Ga2S3 (space group P-4m2), P on S's site by the study of a defect (r²SCAN+rVV10, along one configuration coordinate) → width of the defect's emission band at half its height, at 300 K 0.48 eV, defect's Huang-Rhys factor 28.2